[HSE06 (relaxed in HSE06)] interstitial H in a non-crystalline In-Ga-Mg mixed oxide (In:Ga:Mg = 1:1:1 by moles of metal), 154-atom sample no. 2, Fermi level at the conduction band minimum, against ½H2 (remark: a learned potential made the glass; not checked against measurements): lowest defect formation energy over all sites, charge state +1 = -0.45 eV, formation energy at the most stable site in charge state -1 (hydride only at charge -1) = 0.47 eV
[DD-PBE0] interstitial H in amorphous In-Si-Zn oxide (In:Si:Zn = 3:1:2), 145-atom sample no. 5, Fermi level at the conduction band minimum, against ½H2 (remark: a learned potential made the glass; not checked against measurements; includes a lasting rearrangement of the glass): defect formation energy at the lowest-energy site (q = -1, OH beside two trapped electrons) = -0.83 eV